Calculated properties

Compound & Functional & Remark & Closest Hf(ads)–N(surf) contact [Å] & Shortest Hf(adsorbate)–Hf(surface) bond length [Å] & Closest C(ads)–Hf(surf) contact [Å] & Maximum Hf-C bond length within the adsorbate [Å] & Largest C-C bond length inside the adsorbate [Å] \\
\hline
Hf(CH3)Cp adsorbed on Hf/N-terminated HfN(100) & rev-vdW-DF2 & the program warned about an electronic state & 2.11 & 3.09 & 2.51 & 2.55 & 1.44 \\